Computed values

Formula  Space group  Case  Method  Result
HfSnSe4  P-3m1  S substituting for Se (next to 3 Hf), 1 in 16  PBE+D3(BJ)  lattice constant a 3.769 Å; lattice constant c 12.14 Å; mean distance from the doped site to its 3 nearest neighbours 2.550 Å; change in volume per atom -0.605 %
SnSiS2Se2  Pm, No. 6  -  PBE+D3(BJ)  lattice constant a 5.908 Å; lattice constant b 3.553 Å; lattice constant c 6.210 Å; density 4.699 g/cm³; mean distance to the nearest neighbour 2.443 Å; β of the conventional cell 90.39 °
wurtzite LiBr  -  copper substitutional on lithium (Cu_Li), 1 out of 18  r²SCAN  lattice constant a 4.136 Å; lattice constant c 6.664 Å; mean distance from the doped site to its 4 nearest neighbours 2.467 Å; change in volume per atom -0.520 %
half-Heusler ScAuSn  -  hafnium substitutional on scandium (Hf_Sc), 1 out of 8  PBE  lattice constant a 6.510 Å; mean distance from the doped site to its 4 nearest neighbours 2.797 Å; change in volume per atom -0.082 %
Ni2GeSi  Pmc21  -  LDA  lattice constant a 3.397 Å; lattice constant b 5.587 Å; lattice constant c 5.138 Å; density 7.427 g/cm³; mean distance to the nearest neighbour 2.272 Å; shortest distance between two atoms 2.250 Å
mercury manganese telluride HgMnTe2  P-4m2, No. 115  -  PBE  lattice constant a 4.578 Å; lattice constant c 6.390 Å
tin germanide SnGe  Fmmm, No. 69  -  PBE  lattice constant a 5.481 Å; lattice constant b 6.097 Å; lattice constant c 11.48 Å; density 6.623 g/cm³; mean distance to the nearest neighbour 2.727 Å; shortest distance between two atoms 2.600 Å
cobalt nickel silicide Co3NiSi8  Pm-3m, No. 221  arsenic substitutional on silicon (As_Si), 1 out of 16  r²SCAN  lattice constant a 5.340 Å; mean distance from the doped site to its 4 nearest neighbours 2.322 Å; change in volume per atom 0.979 %